Calculated properties

transition-state theory on r2SCAN+rVV10 run on Cu (111), bare, reaction MoCl5 → MoCl4* + Cl* at a full inhibitor layer of butylphosphonic acid (bound by BuPO3H2 → PC4H10O3* + ½ H2; 5.4 per nm²), less one molecule per cell,, 1.48 nm² cell, gas at 10 Pa (remark: not checked against measurements; each molecule is taken to wait as the bound ion; from a constrained structure, not a true saddle; the adsorbed precursor is ionized, so this holds only at about one per cell; the inhibitors move aside, over an unknown barrier; the product can fall back, so it assumes a further step that takes 1 s; the reference layer relaxed to a lower form; the top may be a constrained point on the way into the layer; with estimated vibrations) finished: common logarithm of the net per-site reaction rate in s⁻¹ at 250 °C, competition from other reactions ignored = 0.0
transition-state theory on rev-vdW-DF2//r2SCAN+rVV10 run on bare amorphous HfO2 surface, reaction O-[C3H9Si]* + Hf(NMe2)4 → O-Hf(NMe2)3* + [C3H9Si]NMe2 (Hf(NMe2)4 = tetrakis(dimethylamido)hafnium) at a full inhibitor layer of (dimethylamino)trimethylsilane (bound by SiMe3(NMe2) → SiC3H9* + C2H6N*; 0.8 per nm²), 1.19 nm² cell, gas at 10 Pa (remark: not checked against measurements; one patch of a glass that a learned potential made; with estimated vibrations) finished: common logarithm of the net per-site reaction rate in s⁻¹ at 150 °C, competition from other reactions ignored = -7.0, common logarithm of the net per-site reaction rate in s⁻¹ at 250 °C, competition from other reactions ignored = -7.4, common logarithm of the net per-site reaction rate in s⁻¹ at 350 °C, competition from other reactions ignored = -7.6
transition-state theory on rev-vdW-DF2//r2SCAN+rVV10 run on clean (100) surface of TiN, reaction [C6H5N]H* + MoO2(acac)2 → [C6H5N]MoO(OH)(acac)2* (MoO2(acac)2 = bis(acetylacetonato)dioxomolybdenum) at a full inhibitor layer of aniline (bound by aniline → C6H6N* + ½ H2; 4.5 per nm²), 1.78 nm² cell, gas at 10 Pa (remark: not checked against measurements; from a constrained structure, not a true saddle; its electronic state is in doubt; the final products' energy is unknown; with estimated vibrations) finished: common logarithm of the net per-site reaction rate in s⁻¹ at 150 °C, competition from other reactions ignored = -60.8, common logarithm of the net per-site reaction rate in s⁻¹ at 250 °C, competition from other reactions ignored = -50.2, common logarithm of the net per-site reaction rate in s⁻¹ at 350 °C, competition from other reactions ignored = -43.1
transition-state theory on optB88-vdW//r2SCAN+rVV10 run on bare Ru(0001), reaction [C4H9S]* + CCTBA → [C4H9S]Co2(CO)5(C6H10)* + CO (CCTBA = dicobalt hexacarbonyl tert-butylacetylene) at a full inhibitor layer of butanethiol (bound by BuSH → C4H9S* + ½ H2; 5.7 per nm²), 1.57 nm² cell, gas at 10 Pa (remark: not checked against measurements; from a constrained structure, not a true saddle; the final products' energy is unknown; with estimated vibrations) finished: common logarithm of the net per-site reaction rate in s⁻¹ at 150 °C, competition from other reactions ignored = -82.0, common logarithm of the net per-site reaction rate in s⁻¹ at 250 °C, competition from other reactions ignored = -67.5, common logarithm of the net per-site reaction rate in s⁻¹ at 350 °C, competition from other reactions ignored = -57.5
transition-state theory on r2SCAN+rVV10 run on W (110), bare, reaction Hf(MeCp)2Me2 → Hf(MeCp)Me2* + MeCp* (Hf(MeCp)2Me2 = dimethylbis(methylcyclopentadienyl)hafnium) at a full inhibitor layer of bis(dimethylamino)dimethylsilane (bound by SiMe2(NMe2)2 → SiC4H12N* + C2H6N*; 1.3 per nm²), 1.48 nm² cell, gas at 10 Pa (remark: not checked against measurements; from a constrained structure, not a true saddle; the final products' energy is unknown; the inhibitors move aside, over an unknown barrier; with estimated vibrations) finished: common logarithm of the net per-site reaction rate in s⁻¹ at 150 °C, competition from other reactions ignored = -47.0, common logarithm of the net per-site reaction rate in s⁻¹ at 250 °C, competition from other reactions ignored = -38.7, common logarithm of the net per-site reaction rate in s⁻¹ at 350 °C, competition from other reactions ignored = -33.0
transition-state theory on rev-vdW-DF2//r2SCAN+rVV10 run on methylated amorphous SiO2 with 2.8 × 10¹⁴ Si-CH3/cm² and 1.4 × 10¹⁴ OH/cm² (SiOCH model), reaction O-H* + Ir(MeCp)(chd) → O-Ir(MeCp)(chd·H)* (Ir(MeCp)(chd) = (1,3-cyclohexadiene)(methylcyclopentadienyl)iridium) at a full inhibitor layer of (dimethylamino)trimethylsilane (bound by SiMe3(NMe2) + H* → SiC3H9* + C2H7N; 0.7 per nm²), 1.45 nm² cell, gas at 10 Pa (remark: not checked against measurements; one patch of a glass that a learned potential made; the product can fall back, so it assumes a further step that takes 1 s; the slab may have a lower form; with estimated vibrations) finished: common logarithm of the net per-site reaction rate in s⁻¹ at 150 °C, competition from other reactions ignored = -19.4, common logarithm of the net per-site reaction rate in s⁻¹ at 250 °C, competition from other reactions ignored = -17.9, common logarithm of the net per-site reaction rate in s⁻¹ at 350 °C, competition from other reactions ignored = -17.5